DFT results

Task: estimate the r2SCAN+SOC result for C1 Ga2 V6 (I4/mmm) (remark: doubtful: it includes the strain energy of another functional's geometry).
Answer: energy of formation -0.3 eV/atom

Q: What does HSE06 give for Hf8 Ti1 (P6/mmm)?
A: The energy of formation is 0.1 eV/atom.

Task: estimate the PBEsol result for Rb2TiCl4Br2 (I4/mmm).
Answer: energy of formation -1.8 eV/atom

Task: estimate the LDA result for Cr1 Na1 Se2 (R3m) (remark: doubtful: it includes the strain energy of another functional's geometry).
Answer: energy of formation -0.7 eV/atom

Task: estimate the r2SCAN+SOC result for Mo1 Pt2 (Immm) (remark: doubtful: it includes the strain energy of another functional's geometry).
Answer: energy of formation -0.4 eV/atom

Task: estimate the PET-MAD-S 1.6 (machine-learned potential) result for S1 Se1 Zr3 (Cmcm).
Answer: energy of formation -1.3 eV/atom

Task: estimate the r2SCAN result for Ag2 Ir2 Ni5 Pt7 (I-42m) (remark: doubtful).
Answer: energy of formation 0.0 eV/atom

Q: What does PET-OMat-S (machine-learned potential) give for As5 Ga5 In1 P1 (Cm)?
A: The energy of formation is -0.3 eV/atom.

Task: estimate the PBEsol result for Ba3 Ge1 O1 (I4/mcm).
Answer: energy of formation -1.4 eV/atom

Q: What does r2SCAN give for Cs1 K1 Mg1 S4 Sn1 (I222)?
A: The energy of formation is -1.2 eV/atom.

Task: estimate the HSE06 result for FeCoPt2 (Cm) (remark: doubtful: it includes the strain energy of another functional's geometry).
Answer: energy of formation -0.4 eV/atom

Task: estimate the r2SCAN result for Ga1 Pd1 Sc3 Sn1 (I4/mmm).
Answer: energy of formation -0.7 eV/atom